crystal, space group, system, functional, remark, formation enthalpy [eV atom⁻¹]
CoCuAl3, P3m1, -, SevenNet-l3i5 (machine-learned potential), -, -0.4
Ga2Al2N3P, P3m1, -, MACE-MPA-0 (machine-learned potential), -, -0.7
NaLiCu2O4, P-1, -, SevenNet-l3i5 (machine-learned potential), -, -1.0
BN, P-6m2, "2D form, 1 layer", rSCAN, doubtful: it includes the strain energy of another functional's geometry, -1.4
Si5C2Ge2Sn, R3m, -, PBEsol, -, 0.4
Sc2Pt3Si2, Pbam, -, SevenNet-0 (machine-learned potential), -, -1.2
Mo3Se4, R-3m, -, PET-OMat-S (machine-learned potential), doubtful: it includes the strain energy of another functional's geometry, -0.2
HfZrSnSe6, P312, "2D form, 1 layer", PET-OMat-S+D3(BJ) (machine-learned potential), -, -0.9
TiSn2S3Se3, R3, "2D form, 1 layer", PBE+D3(BJ), -, -0.6
InS, R3m, "sheet, 1 layer", PET-MAD-S 1.6+D3(BJ) (machine-learned potential), -, -0.7
Na3LiC2O6, Cm, -, PBEsol, -, -1.8
Zr2Ti2NbN5, C2/m, -, MACE-MPA-0 (machine-learned potential), -, -1.6
WMo3, Cmme, -, PET-OMat-S (machine-learned potential), -, 0.0
Si3Ge2Sn, Imm2, -, PET-OMAD-S (machine-learned potential), -, 0.1
AuCuSn8, C222, -, PBE, -, 0.0
In4Sb3As, P-43m, -, LDA, -, -0.1